Computed values

crystal; symmetry; case; method; remark; defect formation enthalpy ΔHf [eV]
Cd₃S₂Se; P3m1, No. 156; neutral missing sulfur atom (site 1 of 2), 54-atom cell, μi = μi(pure element); r2SCAN+D3(BJ); doubtful: it includes the strain energy of another functional's geometry; 3.49
Mo₃ReS₈; Pmm2, No. 25; neutral missing sulfur atom (site 2 of 4), 24-atom cell, μi = μi(pure element); PET-OMat-S (machine-learned potential); doubtful: it includes the strain energy of another functional's geometry; 1.16
ordered Mo₀.₅W₀.₅Te₂; P1̄, No. 2; neutral missing tellurium atom (site 1 of 4), 24-atom cell, μi = μi(pure element); DFT (r2SCAN); doubtful: it includes the strain energy of another functional's geometry; 3.16
galena (PbS); -; neutral interstitial oxygen, supercell of 32 atoms, under sulfur-rich conditions; DFT (PBEsol); -; -0.34
GeSi2C2Sn; I-4m2; neutral C interstitial, 54-atom cell, from the pure elements; DFT (PBEsol); -; 2.40
Nb2W2Se5Te3; P3m1; neutral Nb vacancy (next to 6 Se), 36-atom cell, from the pure elements; PET-MAD-S 1.6 (machine-learned potential); doubtful: it includes the strain energy of another functional's geometry; 4.76
Ga6P5As; P3m1; neutral P vacancy (site 3 of 5), 36-atom cell, from the pure elements; DFT-LDA; doubtful: it includes the strain energy of another functional's geometry; 3.63
tetragonal Be₁₂Ti; -; neutral missing beryllium atom (14-fold site), supercell of 52 atoms, under beryllium-rich conditions; DFT-LDA; doubtful: it includes the strain energy of another functional's geometry; 1.66
MoTe₄Zr; P2₁/m, No. 11; neutral missing tellurium atom (site 4 of 4), 24-atom cell, μi = μi(pure element); rVV10; -; 1.94
Pb3C2Ge; P3m1; neutral Ge vacancy, 24-atom cell, from the pure elements; PBE+D3(BJ); doubtful: it includes the strain energy of another functional's geometry; -1.20
NbNiSi; F4̄3m, No. 216; neutral niobium on the nickel site, 24-atom cell, μi = μi(pure element); PW91; -; 2.22
InN₆Sc₅; C2/m, No. 12; neutral missing nitrogen atom (next to 6 Sc), 24-atom cell, μi = μi(pure element); DFT (PBE); -; 3.69
CGe₄Si₄Sn; Cm, No. 8; neutral missing silicon atom (site 4 of 4), 30-atom cell, μi = μi(pure element); BLYP; doubtful: it includes the strain energy of another functional's geometry; 0.80
TaMoS2Te2; P-6m2; neutral O interstitial, 24-atom cell, from the pure elements; PBE+D3(BJ); -; -0.55
Mo₃Se₂Te₆W; -; neutral missing molybdenum atom (next to 2 Mo, 1 Se and 5 Te) in a sheet, 24-atom cell, μi = μi(pure element); rVV10; -; 2.12
Mo4S4SeTe3; P3m1; neutral S vacancy (site 1 of 4), 36-atom cell, from the pure elements; r2SCAN+D3(BJ); -; 3.67
Pt₂Rh; P3̄m1, No. 164; neutral missing platinum atom, +1.5% biaxial strain in the (0001) plane (cubic {111}), 27-atom supercell, Rh-rich conditions; PET-MAD-S 1.6 (machine-learned potential); -; 1.22
InLi₄Na₂Sb; R3̄m, No. 166; neutral antimony on the lithium site (next to 3 In, 6 Li, 4 Na and 1 Sb), 32-atom cell, μi = μi(pure element); PBE+D3; doubtful: it includes the strain energy of another functional's geometry; -0.26
Ga5AlP3As3; Pm; neutral As interstitial, 24-atom cell, from the pure elements; PET-MAD-S 1.6 (machine-learned potential); -; 3.54
In2GaSb3; P3m1; neutral Sb vacancy (next to 1 Ga and 3 In), 24-atom cell, from the pure elements; DFT (r2SCAN); -; 2.42
Cr₂O₄Zn; I4₁/amd, No. 141; neutral missing chromium atom, 28-atom cell, μi = μi(pure element); DFT (PBE); -; 4.06
AlCMoNb; P6̄m2, No. 187; neutral interstitial carbon, 32-atom cell, μi = μi(pure element); DFT (PBE); -; 0.80
α-MoTe₂; -; neutral interstitial tellurium, supercell of 24 atoms, under tellurium-rich conditions; DFT-LDA; doubtful: it includes the strain energy of another functional's geometry; 2.67
CHf₂N₂Ti; P3m1, No. 156; neutral missing titanium atom, 24-atom cell, μi = μi(pure element); DFT (PBE); doubtful: it includes the strain energy of another functional's geometry; 4.53